Simulation summary

| formula | case | method | remark | ¹⁷O quadrupole coupling C_Q (eQV_zz/h) [MHz] | asymmetry parameter η of the electric field gradient tensor |
|---|---|---|---|---|---|
| low-density a-InGaZnO4 (ρ = 5.53 g/cm³) | O atom (bonded to 3 Ga; to 1 In and 3 Ga without the defect; 3.71 Å from the defect) at an O vacancy holding one H (charge +1; as H on metal; the missing O was bonded to 3 Ga and 1 Zn; nearest metals Ga at 2.1 Å, Zn at 2.2 Å, Ga at 2.4 Å, Ga at 2.5 Å and Ga at 3.1 Å) | r2SCAN | such values missed their lab check; a learned potential made the glass; the structure isn't a minimum in HSE06 | 4.69 | 0.87 |